Te on a lattice site in diamond-cubic Ge (neutral) was studied in r2SCAN, where its Te–Ge distance to the 4 nearest Ge neighbors equals 2.73 Å.